Calculated properties

crystal & symmetry & theory & shear modulus μ [GPa] & Young's modulus [GPa] \\
\hline
CuPdMg$_{3}$ & Cmcm, no. 63 & r2SCAN & 34 & 88 \\
YSeBr & Pmmn, no. 59 & r2SCAN & 13 & 32 \\
Y5SiTe4 & I4/m & r2SCAN+rVV10 & 36 & 92 \\
magnesium hexafluorostannate & R$\bar{3}$, no. 148 & r2SCAN & 31 & 63 \\
Hf3ZrN4 & Cmmm & r2SCAN & 165 & 413 \\
VBiCaO$_{5}$ & Pbca, no. 61 & r2SCAN & 38 & 98 \\
copper antimony disulfide & Pnma, no. 62 & r2SCAN & 9 & 23 \\
AlNiY$_{2}$Ge$_{5}$ & Amm2, no. 38 & r2SCAN & 56 & 139 \\
AuSr$_{2}$N & Cmcm, no. 63 & r2SCAN & 25 & 64 \\
AlIn$_{2}$N$_{3}$ & Cmc2$_{1}$, no. 36 & r2SCAN & 76 & 196 \\
Sr$_{2}$Cr$_{2}$F$_{10}$·H$_{2}$O & Cmce, no. 64 & r2SCAN+U & 35 & 90 \\
Ti4Zn3Ga & Pmmm & PBEsol & 50 & 132 \\
TiHfN & Imma, no. 74 & r2SCAN & 113 & 284 \\
NiNbO4 & C2/m & r2SCAN & 49 & 135 \\
AlInCu$_{2}$S$_{4}$ & I$\bar{4}$, no. 82 & r2SCAN & 32 & 84 \\
Ti$_{2}$ZrS & P4$_{2}$/n, no. 86 & r2SCAN & 72 & 184 \\